{"formula": "Al3O3N with an amorphous structure", "case": "reaction Al-O + HBr → Al-Br + H-O of one molecule with one Al-O bond, at one 1.95 Å bond picked for a low transition state, with the attacked Al bonded to 4 O and 1 N, and the leaving O to 3 Al at angles of 109° and 138° to the bond, in the product", "xc": "r2SCAN+rVV10", "remark": "a learned potential made the glass; other bonds change too; the molecule falls apart with no barrier", "net Bader charge of the aluminum atom under attack [e]": 2.47, "Bader charge on the leaving O atom [e]": -1.53, "net Bader charge on the reacting molecule's Br [e]": -0.78, "QTAIM charge of the transferred H atom [e]": 0.63}